Crystal  System  Theory  Remark  Length of the shortest hafnium–oxygen bond [angstrom]  Longest Hf–O bond length [angstrom]  Interatomic distance between bonded Hf and H atoms [angstrom]
pristine monoclinic HfO2(001)  surface Hf atom (bonded to 5 O and H; 0.8 Å below the adsorbate-free surface's top heavy atom; one of 2 alike) beside reacted trisilylamine (split into H8NSi3 (on Hf and O) and H (on Hf)), areal coverage of 0.95 per square nanometer  r2SCAN+rVV10  the surface is metastable, as it has a lower form; other products may be lower  1.95  2.46  2.06